Simulation summary

formula & system & method & remark & net s spin on the atom (in its PAW sphere) [electrons] & net p spin on the atom (in its PAW sphere) [electrons] & net d spin on the atom (in its PAW sphere) [electrons] \\
\hline
amorphous InGaZnO4 (cooled at 270 K/ps) & Zn atom (neighbours O at 1.93, 1.97 and 1.98 Å; nearest metal Ga at 2.93 Å; 1.94 Å from the defect) at an O vacancy (charge +1; the missing O was bonded to 1 In and 2 Zn; nearest metals Zn at 1.9 Å, Zn at 2.0 Å, In at 2.7 Å, Ga at 3.6 Å and Zn at 3.6 Å) & DFT-r2SCAN & a learned potential made the glass; this form is never the stable one in HSE06 & 0.056 & 0.047 & -0.001 \\